Calculated properties

* V_O near the a-HfO₂/1L-WSe₂ interface, 5.2 Å into the amorphous HfO2 from interface 1, at a site bonded to 4 Hf: HSE06+D3(BJ) (remark: one site in one model; a metastable level; this method missed its lab check; includes rebonding) vertical charge transition level (+1 → 0, at the charge-+1 geometry) above the valence band edge of monolayer WSe₂ 2.15 eV, lattice relaxation energy following the vertical +1 → 0 transition 0.99 eV, vertical charge transition level (0 → +1, at the charge-0 geometry) above the valence band edge of monolayer WSe₂ 0.09 eV, lattice relaxation energy following the vertical 0 → +1 transition 1.07 eV, mass-weighted atomic displacement on charge capture or emission, ΔQ (+1/0) 9.0 amu^½ Å